DFT results

IrSnSe (space group P2₁/c)
functional: DFT-PBEsol
effective mass of electrons: 2.74 m₀

β-cristobalite SiO2 (space group I-42d)
functional: DFT-r2SCAN
effective mass of electrons: 0.55 m₀
expt.: SiO2 (amorphous): electron mass = 0.5 m_e (film, tunnelling effective mass, thermally grown thin oxide, Fowler-Nordheim tunnelling)

BaHOBr (space group P6₃mc)
functional: optPBE-vdW
effective mass of electrons: 0.38 m₀

K₂AlRhSeS₃ (space group Cm), 1 + 1 superlattice
functional: AM05
effective mass of electrons: 0.52 m₀

AgAuGa₂S₄ (space group I-4), 1 + 1 superlattice
functional: mTASK
effective mass of electrons: 0.18 m₀

SnMgSeTe (space group P6₃mc)
functional: DFT-r2SCAN
effective mass of electrons: 0.35 m₀

WMoP₂Br₂ (space group P3m1)
functional: mTASK
remark: doubtful: the gap is so narrow that the bands may be inverted
effective mass of electrons: 0.51 m₀

Mg₂Zn₂SSe₃ (space group Cm)
functional: GLLB-SC
effective mass of electrons: 0.17 m₀